crystal & space group & method & bulk modulus B_0 [GPa] \\
\hline
Y3TiO & Pm-3m & PBEsol & 75 \\
TlAt (thallium astatide) & Fm-3m & HSE06 & 14 \\
Ta2WMoCo8 & P3m1 & SevenNet-l3i5 (machine-learned potential) & 253 \\
Ge6Se5Te & C2/m & PET-MAD-S 1.6 (machine-learned potential) & 41 \\
ScHfSn & P4/nmm & PET-MAD-S 1.6 (machine-learned potential) & 77 \\
RbAsCl4 & C2 & PBEsol & 8 \\
CsNa2Bi & Fm-3m & PBEsol+D3 & 17 \\
Cu2CdHfSe4 & Aem2 & SevenNet-0 (machine-learned potential) & 44 \\
ScIn2Ga2N5 & Imm2 & PET-OMAD-S (machine-learned potential) & 150 \\
Ca8Ir & Fm-3m & PBEsol & 20 \\
Au5In & P2/m & PBEsol & 152 \\
LiHg2TlTe4 & I-42m & r2SCAN & 31 \\
TlGeS3 & P-31m & r²SCAN+D3(BJ) & 32 \\
HgGeTe & P3m1 & LDA & 40 \\
MoAu3 & R-3m & PBEsol & 198 \\
La2PdNiPb2 & P-6m2 & HSE06 & 70 \\